Simulation summary

crystal & symmetry & system & method & remark & result \\
\hline
Li$_{2}$TlCl$_{3}$ & - & (010) thin film, ≈8-Å-thick layer with the outermost Tl substituted by In, indices in the ordered crystal's lattice basis & HSE06 & - & E$_{vac}$ − E$_{VBM}$ 6.8 eV \\
NaCuF$_{3}$(100) surface & Pnma, orthorhombic & 11.1 Å slab & TASK & - & magnetic moment 0.2 μB/atom \\
Ta$_{4}$CuGa & P4/mcc, tetragonal & Ti-on-Ta substitution (Ti$_{\mathrm{Ta}}$), on 1 of 16 sublattice sites & HSE06 & - & ΔE$_{sub}$ -0.1 eV \\
SnClBr & Pnma, orthorhombic & neutral interstitial Cl (Cl$_{\mathrm{i}}$), 24-atom supercell & DD-r2SCANH & - & calculated occupied-unoccupied gap 0.000 eV \\
RbNaTa2O6 & P4/mmm & neutral O vacancy (2-fold site), 30-atom cell & r2SCAN & - & average nearest-neighbor outward relaxation at the defect site 0.034 Å; max. displacement of host atoms 0.093 Å \\
Ga$_{2}$GeTe(110) surface & I$\bar{4}$2d, tetragonal & 4.2 Å slab & PBEsol & - & electron affinity 3.9 eV \\
Zr$_{5}$Se$_{2}$S$_{2}$ & C2/m, monoclinic & - & AM05 & - & calculated E$_{g}$ 0.0 eV \\
UCo$_{2}$Si$_{2}$ & Fmmm, orthorhombic & neutral vacancy on the U sublattice (V$_{\mathrm{U}}$), 30-atom supercell & PBEsol & doubtful & density of states within about 0.4 eV of the Fermi energy 1.471 states/eV per atom; net spin magnetization integrated over the cell 2.249 μB; largest on-site spin moment 1.331 μB \\